DFT results

DFT (PBE) run on CGeSi2 (010) surface (Cm), 6.9 Å thin film finished: mean distance to the nearest neighbour = 1.989 Å, distance between the film's outermost nuclei = 6.424 Å, shortest distance between two atoms = 1.804 Å
DFT (PBEsol) run on Ti, (0001) surface slab, thickness ~12 Å, Ta replacing the outermost Ti atoms finished: mean distance to the nearest neighbour = 2.843 Å, height between the outermost atoms = 9.237 Å, distance from a replaced site to the nearest atom of the rest of the film = 2.837 Å
DFT (PBEsol) run on Mo5W (100) surface (P2/m), 8.1 Å thin film finished: mean distance to the nearest neighbour = 2.561 Å, distance between the film's outermost nuclei = 6.717 Å, shortest distance between two atoms = 2.446 Å
DFT (PBEsol) run on TaVO5 (P21/m), (010) surface, 7.4 Å film finished: mean distance to the nearest neighbour = 1.773 Å, distance between the film's outermost nuclei = 6.299 Å, shortest distance between two atoms = 1.607 Å
r2SCAN meta-GGA run on rocksalt NY (001) surface, 9.7 Å thin film finished: mean distance to the nearest neighbour = 2.351 Å, distance between the film's outermost nuclei = 7.228 Å, shortest distance between two atoms = 2.340 Å
DFT (PBE) run on C2Ca (001) surface (Cmcm), 9.5 Å thin film finished: mean distance to the nearest neighbour = 1.737 Å, distance between the film's outermost nuclei = 7.983 Å, shortest distance between two atoms = 1.305 Å
PBE+D3(BJ) run on 3R-S2Ta, 2D form, 3-layer slab finished: mean distance to the nearest neighbour = 2.468 Å, height between the outermost atoms = 15.08 Å, mean spacing of the layers = 5.972 Å
DFT (PBEsol) run on P2Zr (010) surface (Pnma), 3.5 Å thin film finished: mean distance to the nearest neighbour = 2.334 Å, distance between the film's outermost nuclei = 2.061 Å, shortest distance between two atoms = 2.216 Å
rev-vdW-DF2 run on CGe (P-6m2), 2D form, 3-layer slab finished: mean distance to the nearest neighbour = 1.866 Å, mean spacing of the layers = 3.522 Å
DFT (PBE) run on rocksalt LuN (110) surface, 10.1 Å thin film finished: mean distance to the nearest neighbour = 2.212 Å, distance between the film's outermost nuclei = 8.143 Å, shortest distance between two atoms = 2.185 Å
DFT (PBEsol) run on PbCdSSe (R3m), (11-20) surface, 4.1 Å film finished: mean distance to the nearest neighbour = 2.568 Å, distance between the film's outermost nuclei = 2.268 Å, shortest distance between two atoms = 2.504 Å
r2SCAN meta-GGA run on ordered Hf0.5Ti0.5S2 (010) surface (Pc), 12.4 Å thin film finished: mean distance to the nearest neighbour = 2.389 Å, distance between the film's outermost nuclei = 12.15 Å, shortest distance between two atoms = 2.297 Å
DFT (PBE) run on ThCr2Si2-type As2BaRu2 (101) surface (I4/mmm), 4.0 Å thin film finished: mean distance to the nearest neighbour = 2.615 Å, distance between the film's outermost nuclei = 2.935 Å, shortest distance between two atoms = 2.367 Å
DFT (PBEsol) run on ordered Sc0.5Al0.5N (10-10) surface (R-3m), 4.4 Å thin film finished: mean distance to the nearest neighbour = 1.932 Å, distance between the film's outermost nuclei = 3.938 Å, shortest distance between two atoms = 1.773 Å
DFT (PBE) run on zincblende InSb (110) surface (F-43m), 9.4 Å thin film finished: mean distance to the nearest neighbour = 2.857 Å, distance between the film's outermost nuclei = 7.659 Å, shortest distance between two atoms = 2.846 Å
DFT (PBE) run on MnNi2Si, (110) film, about 8 Å thick, with Fe for the outermost Mn finished: mean distance to the nearest neighbour = 2.420 Å, height between the outermost atoms = 6.343 Å, distance from a replaced site to the nearest atom of the rest of the film = 2.482 Å
DFT (PBE) run on FeB-type TiSi (Pnma), (010) surface, 5.5 Å film finished: mean distance to the nearest neighbour = 2.450 Å, distance between the film's outermost nuclei = 3.895 Å, shortest distance between two atoms = 2.375 Å
DFT (PBEsol) run on PdSSe (010) surface (P21/c), 11.4 Å thin film finished: mean distance to the nearest neighbour = 2.266 Å, distance between the film's outermost nuclei = 10.57 Å, shortest distance between two atoms = 2.080 Å
DFT-LDA run on K2Se3 (110) surface (Cmc21), 17.9 Å thin film finished: mean distance to the nearest neighbour = 2.717 Å, distance between the film's outermost nuclei = 17.02 Å, shortest distance between two atoms = 2.373 Å
r2SCAN meta-GGA run on L12 Pd3Sn (111) surface (Pm-3m), 9.2 Å thin film finished: mean distance to the nearest neighbour = 2.794 Å, distance between the film's outermost nuclei = 6.928 Å, shortest distance between two atoms = 2.774 Å
DFT (PBE) run on BiO4Sb (010) surface (Cmmm), 3.7 Å thin film finished: mean distance to the nearest neighbour = 2.107 Å, distance between the film's outermost nuclei = 2.564 Å, shortest distance between two atoms = 2.068 Å
DFT (PBE) run on ordered Zr0.25Ti0.75N (11-20) surface (R-3m), 7.7 Å thin film finished: mean distance to the nearest neighbour = 2.047 Å, distance between the film's outermost nuclei = 6.242 Å, shortest distance between two atoms = 1.963 Å
PBE+D3(BJ) run on delta-GaSe (P63mc), sheet, 3 layers finished: mean distance to the nearest neighbour = 2.468 Å, height between the outermost atoms = 20.77 Å, mean spacing of the layers = 7.967 Å
DFT (PBEsol) run on Ta3N5, (001) film, about 10 Å thick, with Nb for the outermost Ta finished: mean distance to the nearest neighbour = 1.949 Å, height between the outermost atoms = 8.923 Å, distance from a replaced site to the nearest atom of the rest of the film = 1.808 Å
PBE+D3(BJ) run on O4PbSn3 (Pmm2), 2D form, 1 layer thick finished: mean distance to the nearest neighbour = 2.222 Å, height between the outermost atoms = 2.434 Å, lattice constant a = 4.082 Å, lattice constant b = 7.284 Å
r2SCAN meta-GGA run on Ta2MoCN2 (Amm2), (010) surface, 18.2 Å film finished: mean distance to the nearest neighbour = 2.047 Å, distance between the film's outermost nuclei = 17.21 Å, shortest distance between two atoms = 1.982 Å
PBE+D3(BJ) run on ordered Bi2S0.5Se2.5 (C2/m), 2D form, 2-layer slab finished: mean distance to the nearest neighbour = 2.886 Å, height between the outermost atoms = 16.49 Å, mean spacing of the layers = 9.486 Å
DFT (PBE) run on Cd2ZnTe3 (I-4m2), (100) surface, 4.6 Å film finished: mean distance to the nearest neighbour = 2.703 Å, distance between the film's outermost nuclei = 2.815 Å, shortest distance between two atoms = 2.597 Å
DFT (PBE) run on CaSb2 (010) surface (P21/m), 8.6 Å thin film finished: mean distance to the nearest neighbour = 3.008 Å, distance between the film's outermost nuclei = 6.628 Å, shortest distance between two atoms = 2.851 Å
DFT (PBEsol) run on ordered Hf0.5Ti0.5Ge (010) surface (P21/m), 11.4 Å thin film finished: mean distance to the nearest neighbour = 2.578 Å, distance between the film's outermost nuclei = 9.801 Å, shortest distance between two atoms = 2.516 Å
DFT (PBE) run on In (001) surface (Fm-3m), 12.0 Å thin film finished: mean distance to the nearest neighbour = 3.371 Å, distance between the film's outermost nuclei = 9.603 Å, shortest distance between two atoms = 3.371 Å
r2SCAN meta-GGA run on CuAu-type BiNa (110) surface, 4.8 Å thin film finished: mean distance to the nearest neighbour = 3.210 Å, distance between the film's outermost nuclei = 2.607 Å, shortest distance between two atoms = 3.099 Å